DFT results

Formula	System	Theory	Remark	Result
gaseous YCl3(NCMe)⁻	doublet, anion of: (acetonitrile)trichloroyttrium	ωB97X-D3(BJ)	-	Hirshfeld charge on the Y atom 0.58 e; Hirshfeld charge on each Cl atom -0.39 e; Hirshfeld charge on the acetonitrile ligand -0.43 e; Hirshfeld spin population on the Y atom 0.09; Hirshfeld spin population on each Cl atom 0.00; Hirshfeld spin population on the acetonitrile ligand 0.90
an isolated pair of neutral Sc and Co atoms	lowest electronic state found	scalar-relativistic r2SCAN	-	highest occupied orbital energy (1.1 Å apart) -3.72 eV; highest occupied orbital energy (1.2 Å apart) -3.71 eV; highest occupied orbital energy (1.3 Å apart) -3.75 eV; highest occupied orbital energy (1.4 Å apart) -3.81 eV; highest occupied orbital energy (1.5 Å apart) -3.91 eV; highest occupied orbital energy (1.6 Å apart) -4.03 eV
MIM structure with a monoclinic HfO$_{2}$(010) dielectric, TiN(001) electrodes and 3.7 × 10¹⁴ cm⁻² of excess O	N atom (bonded to 4 Ti at 1.98 to 2.19 Å and 1 La at 2.50 Å; bonded to the added La; in the electrode's outer plane) at La on Ti's site (0.5 Å outside the electrode's outer plane) in a stack	PBEsol ΔSCF on r2SCAN geometries	atoms' shifts narrowly missed their lab check; one small model of the interface	core-level N 1s binding-energy shift (relative to the same atom without the defect) -0.50 eV; initial-state part of the N 1s shift (relative to the same atom without the defect) -0.51 eV; final-state (screening) part of the N 1s shift (relative to the same atom without the defect) 0.01 eV
InGaZnO$_{4}$ in a low-density amorphous state at 5.24 g/cm³	O atom (bonded to 3 In at 2.04 to 2.11 Å), quenched, defect-free, sample ID 4	LAK on r2SCAN geometries	such values missed their lab check; a learned potential made the glass	quadrupole coupling C_Q of ¹⁷O 4.57 MHz
gas-phase dissociation PCl2(NEt2)⁻ → PCl(NEt2) + Cl⁻	-	ωB97M-V//ωB97X-D3(BJ)	not checked against measurements	dissociation energy at 0 K 0.77 eV
bond scission in Ta(HI)NI$_{3}$* to give TaNI$_{3}$* and HI* on the N-terminated ε-TaN(10$\bar{1}$1) slab	-	harmonic transition-state theory on RPBE//rev-vdW-DF2	the path may rise further; only an estimate, as no saddle converged	log10 of the forward rate constant in s⁻¹ (200 °C) 12.2; log10 of the forward rate constant in s⁻¹ (300 °C) 12.2; log10 of the forward rate constant in s⁻¹ (400 °C) 12.2; log10 of the backward rate constant in s⁻¹ (300 °C, per site at unit coverages) -1.2
ferroelectric orthorhombic hafnium(IV) oxide	O-site F (F$_\text{O}$), charge 0, spin 1/2, on the O site with 3 Hf at a mean 2.10 Å, about C1 symmetry, nucleus: Hf with 7 O at 2.07 to 2.19 Å, 3.3 Å from the atom with the most spin	HSE06 hybrid DFT	hardly checked against measurements for such a metal; this charge is never the stable one; the electron may be partly the host's own; the orbital term is left out, and may be large; the isotropic part lacks core polarization	principal ¹⁷⁷Hf hyperfine value (smallest in size) -5.74 MHz; principal ¹⁷⁷Hf hyperfine value (middle in size) -11.7 MHz; principal ¹⁷⁷Hf hyperfine value (largest in size) -12.7 MHz
N on O's site in amorphous In-Zn oxide (In:Zn = 2:1)	at an O site originally bonded to In at 2.04 Å, In at 2.05 Å, In at 2.11 Å, Fermi level at the conduction band minimum, against ½N2 and ½O2	HSE06 hybrid DFT	a learned potential made the glass; not checked against measurements, and a related check on crystals missed; a single hole may be bound too weakly; one site in one model	formation energy (charge 0) 4.76 eV